With DFT-PBEsol, we obtain for LiSr2AsO (P4/mmm) (remark: without LO-TO splitting) a highest Γ-point phonon frequency of 327 cm⁻¹. Calculations on orthorhombic Ga3AlP3Sb (#38) with DFT-HSE06 yield a calculated bandgap energy of 1.06 eV. Calculations on paramontroseite VO2 ((010)-plane biaxial strain: -1.2%) with DFT-r2SCAN yield a maximum first-shell bond length around oxygen of 2.078 Å and a strain perpendicular to the (010) plane of 0.213 %. Calculations on tetragonal K2N3I (#127) with SevenNet-l3i5 (machine-learned potential) (remark: without LO-TO splitting) yield a highest Γ-point phonon frequency of 2181 cm⁻¹. Calculations on orthorhombic Cs2Pt3Se4 (#69) with DFT-PBEsol yield a calculated bandgap energy of 1.21 eV. Calculations on Cu3AsS4 (I-42m) (+3% uniaxial strain along [100]) with DFT-PBEsol yield a lowest q = 0 optical phonon frequency ν_opt (minus sign if imaginary) of 73.83 cm⁻¹. With DFT-r2SCAN, we obtain for tetragonal LaOsSi3 (#107) (biaxially strained by -3% in the (001) plane, cell otherwise fixed) a N(E) within ~0.2 eV of EF of 0.346 states/eV per atom, an energy relative to the unstrained structure of 30.37 meV/atom and an average in-plane stress (tensile positive) of -9.498 GPa. With DFT-r2SCAN, we obtain for cubic NbOsAs (#216) a formation energy of -0.44 eV per atom. With DFT-r2SCAN, we obtain for orthorhombic Sr2CuO3 (#71) ([001] axis strained by +2%, remaining dimensions unchanged) (remark: without LO-TO splitting) a highest Γ-point phonon frequency of 520 cm⁻¹. With DFT-r2SCAN, we obtain for tetragonal Ba2SrInO (#123) a N(E) within ~0.2 eV of EF of 0.686 states/eV per atom, an orientationally averaged unscreened plasma frequency of 2.812 eV, an intraband plasma frequency ωp (E ∥ ab) of 2.577 eV, a Drude ħω_p (c-axis component) of 3.230 eV, a (ρλ)_avg over directions of 23.48 10⁻¹⁶ Ω m² and a product of resistivity and electron mean free path in the ab plane of 27.77 10⁻¹⁶ Ω m². Calculations on AlB2-type BaGa2 (#191) with DFT-r2SCAN yield a calculated bandgap energy of 0.00 eV. Calculations on orthorhombic Hg3ZnS2Te2 (#25) ((001)-plane biaxial strain: +2.4%) with DFT-r2SCAN yield a lattice parameter a of 4.410 Å, a b of 4.473 Å, a unit-cell edge length c of 11.79 Å, a calculated density of 7.042 g/cc, an average distance from each atom to its closest neighbor of 2.626 Å and a minimum distance from S to its nearest neighbors of 2.456 Å. Calculations on rhombohedral NbIr3 (#166) with TPSS yield a N(E) within ~0.4 eV of EF of 0.430 states/eV per atom. Calculations on eta-Ti3N2 (pressurized to 10 GPa) with DFT-PBEsol (remark: without LO-TO splitting) yield a highest Γ-point phonon frequency of 593 cm⁻¹. Calculations on tetragonal HfSiO4 (#141) (pressurized to 10 GPa) with HSE06+BSE yield an electron–hole binding energy of the lowest direct excitonic state of 1.005 eV, a first bright exciton energy EX of 6.467 eV and a BSE refractive index at 589 nm of 2.053. With DFT-r2SCAN, we obtain for tetragonal Cs2ZnF5 (#123) ((001)-plane biaxial strain: -2%) a lattice parameter a of 6.298 Å, a unit-cell edge length c of 4.197 Å, a calculated density of 4.251 g/cc, an average distance from each atom to its closest neighbor of 2.210 Å, a minimum distance from Cs to its nearest neighbors of 3.079 Å and a maximum first-shell bond length around cesium of 3.149 Å. With PET-OMat-S (machine-learned potential), we obtain for monoclinic Pb2CaSnTe4 (#10) an average volume per atom of 34.3 Å³/atom. With DFT-PBEsol, we obtain for TiV2Ru (F-43m) (at 6 GPa) (remark: without LO-TO splitting) a highest Γ-point phonon frequency of 301 cm⁻¹. With PET-OMAD-S (machine-learned potential), we obtain for CaAg2La (Immm) an average volume per atom of 25.8 Å³/atom. Calculations on tetragonal V4Rh (#87) with DFT-HSE06 yield a calculated bandgap energy of 0.00 eV. Calculations on Pb5CdSe6 (C2/m) with LAK (remark: doubtful: it includes the strain energy of another functional's geometry) yield a formation energy of -0.65 eV per atom. Calculations on tetragonal AgIn3As2Te2 (#115) with DFT (LDA) (remark: without LO-TO splitting) yield a highest Γ-point phonon frequency of 212 cm⁻¹. With DFT-r2SCAN, we obtain for SnGe5Si2 (Cmm2) (+4.5% biaxial strain in the (001) plane) an average volume per atom of 24.8 Å³/atom. Calculations on orthorhombic CSi7 (#25) with DFT-r2SCAN yield an elastic Debye temperature θD of 721.1 K. Calculations on cubic ordered Cd0.75Zn0.25S (#215) (pressurized to 3 GPa) with DFT-PBEsol yield a lowest q = 0 optical phonon frequency ν_opt (minus sign if imaginary) of 47.88 cm⁻¹, a directionally averaged lattice thermal conductivity κL at 300 K of 7.442 W m-1 K-1 and an isotropic average of the lattice thermal conductivity tensor at 300 K in the absence of isotopic disorder of 7.726 W m-1 K-1. With PET-OMAD-S (machine-learned potential), we obtain for La2YAlN (P4/mmm) (remark: doubtful: the cell and its end members may not have kept one structure) an alloy formation enthalpy from the Pm-3m parent compounds La3AlN and Y3AlN of 51.48 meV/atom. Calculations on tetragonal Fe2CuAl3 (#123) (uniaxial strain ε = +0.75% along [110]) with WC yield a N(E) within ~0.2 eV of EF of 0.815 states/eV per atom, a spin polarisation near the Fermi level of -15.20 % and a max. atomic spin moment ms of 0.098 μ_B. With DFT-r2SCAN, we obtain for rhombohedral ordered MgS0.5Te0.5 (#160) ((0001)-plane biaxial strain: +3%) an average volume per atom of 28.8 Å³/atom. With DFT-r2SCAN, we obtain for tetragonal Ti2PtSi2 (#127) an average volume per atom of 14.7 Å³/atom. Calculations on monoclinic Ca2TaN3 (#15) with DFT-HSE06 yield a lattice parameter a of 10.32 Å, a b of 6.738 Å, a unit-cell edge length c of 5.909 Å, a calculated density of 5.484 g/cc, an average distance from each atom to its closest neighbor of 2.101 Å and a lattice angle β of the conventional cell of 116.6 degrees. With DFT (LDA), we obtain for Li2SnSTe2 (P3m1) a N(E) within ~0.2 eV of EF of 0.497 states/eV per atom. Calculations on MgScCuZn (F-43m) with DFT-PBEsol yield a formation energy of -0.26 eV per atom.